[M08-HX] monoclinic SrCaZnS3 (No. 15): calculated smallest direct gap = 5.622 eV
[TPSSh] monoclinic RbPBr6 (No. 12): calculated smallest direct gap = 1.516 eV
[DD-RSH-CAM] orthorhombic Li2GeSe3 (No. 44), -1% equibiaxial strain in (001): calculated smallest direct gap = 2.259 eV
[GGA-PBEsol] orthorhombic InTlAl3Sb5 (No. 44): calculated smallest direct gap = 0.239 eV
[WC] tetragonal K2TeCl4 (No. 139): calculated smallest direct gap = 2.069 eV
[r²SCAN] ScInN2 (I41/amd), +1.5% biaxial strain in the (001) plane: calculated smallest direct gap = 2.191 eV
[GW (G₀W₀@HSE06)] Cs2SrZnBr6 (Fm-3m): calculated smallest direct gap = 5.675 eV
[TM] rhombohedral AcKSe2 (No. 166), in the AcTlSe2 lattice: calculated smallest direct gap = 2.680 eV